DFT results

BBeLi2 (P21/m) by r2SCAN -> volume per atom 13.1 Å3/atom